According to HSE06 on r2SCAN geometries, an O atom (neighbours Ga at 1.89 Å (which has 4 O), In at 2.15 Å (6 O), In at 2.30 Å (5 O), In at 2.37 Å (4 O); 2.45 Å from the defect) at interstitial H (charge -1; as H on metal; nearest metals In at 1.9 Å, In at 1.9 Å, Zn at 2.9 Å, Ga at 3.1 Å and Zn at 3.7 Å) in InGaZnO4 quenched into the amorphous state at 270 K ps⁻¹ (remark: such values missed their lab check; a learned potential made the glass; usually not the lowest form at this charge) has a C_Q(¹⁷O) of -1.72 MHz and a quadrupolar asymmetry of 0.75.